First-principles data

SrMg2AuGa (I4mm, tetragonal), (1 0 0) face, d_slab = 8.9 Å / TM (remark: doubtful: it includes the strain energy of another functional's geometry) / surface energy 0.98 J/m2
P4N6O (Pnnm, orthorhombic), (0 1 0) face, d_slab = 10.3 Å / BLYP (remark: doubtful: it includes the strain energy of another functional's geometry) / surface energy 0.98 J/m2